Computed values

* a shorted capacitor of polar (Pca21) Hf0.5Zr0.5O2 (001) between Ti-ended TiN(111) electrodes, 8 cation planes thick, ordered alloy, rock-salt TiN strained to fit the film, abrupt single-domain model, polarization counted from cubic fluorite, with 1/2 F added for each outermost cation at its top interface, polarized toward the top interface: TASK on r2SCAN+rVV10 geometries (remark: not checked against measurements; sensitive to spin) electric field across the film thickness (negative when opposing the polarisation) -0.9 MV/cm